Ru7W6 (space group R-3m); r²SCAN; density of states within about 0.4 eV of the Fermi level: 0.969 states/eV per atom; elastic constant C11: 380.1 GPa; elastic constant C12: 370.9 GPa; elastic constant C13: 215.4 GPa; elastic constant C33: 544.1 GPa; elastic constant C44: 89.00 GPa
ordered Hf1.5Ti0.5CS (space group P-3m1), biaxially strained by +2.4% in the (0001) plane; TPSS (remark: doubtful: the average over energy may be far from the value at the Fermi level itself, and can even change the other way); density of states within about 0.4 eV of the Fermi level: 0.245 states/eV per atom
Sc4SiSe2S (space group Pmmm); LDA; density of states within about 0.4 eV of the Fermi level: 0.423 states/eV per atom
Rh8IrRuV2 (space group C2/m); r²SCAN; density of states within about 0.4 eV of the Fermi level: 0.886 states/eV per atom
SnTe2 (space group Pa-3), started as Pbca; rVV10 (remark: doubtful); density of states within about 0.4 eV of the Fermi level: 0.570 states/eV per atom
HfZr2Ni4Ge4 (space group Immm), +1% uniaxial strain along [100], other dimensions held; PBEsol; density of states within about 0.4 eV of the Fermi level: 0.438 states/eV per atom; energy relative to the unstrained cell: 1.335 meV/atom; uniaxial stress, positive in tension: 2.869 GPa
Ni4Zr3Ge4 (space group Immm), biaxially strained by +2.4% in the (001) plane, cell otherwise fixed; r²SCAN; density of states within about 0.4 eV of the Fermi level: 0.421 states/eV per atom; energy relative to the unstrained cell: 19.35 meV/atom; mean in-plane stress, positive in tension: 8.328 GPa
Ni10WCr (space group Cm); HSE06; density of states within about 0.4 eV of the Fermi level: 0.354 states/eV per atom; spin polarisation near the Fermi level: -17.49 %; largest spin moment on one atom: 2.960 μB
GaAl2Fe6B6 (space group C2/m); SOGGA; density of states within about 0.4 eV of the Fermi level: 0.490 states/eV per atom; spin polarisation near the Fermi level: -9.74 %; largest spin moment on one atom: 1.260 μB
CuPd3Mg4 (space group Pmmm); PBEsol; density of states within about 0.4 eV of the Fermi level: 0.353 states/eV per atom; energy relative to the I4/mmm order: -1.291 meV/atom
WV3Si2C6 (space group P3m1), P3m1 configuration, 17% heteroatomic pairs; r²SCAN (remark: doubtful: the average over energy may be far from the value at the Fermi level itself, and can even change the other way); density of states within about 0.4 eV of the Fermi level: 0.482 states/eV per atom
Mn3Al2B2 (space group Cmmm), no spin; LDA; density of states within about 0.4 eV of the Fermi level: 0.888 states/eV per atom